Computed values

compound & symmetry & case & functional & result \\
\hline
Sc$_{2}$RuAg$_{2}$ & I4/mmm & - & r2SCAN & density of states within about 0.2 eV of the Fermi level 0.445 states/eV per atom \\
LiAg$_{2}$Si & Fm$\bar{3}$m & same cell size and shape as LiCu$_{2}$Si & AM05 & density of states within about 0.2 eV of the Fermi level 0.191 states/eV per atom; mean Fermi velocity 12.48 10⁵ m/s \\